{"compound": "surface reaction CH2OH* → HCHO* + H* on the Ni-terminated δ-Ni2Si(100) surface (axes b < a < c)", "method": "RPBE//rev-vdW-DF2", "remark": "not checked against measurements", "energy change of the surface reaction, each species adsorbed on its own [eV]": -0.05}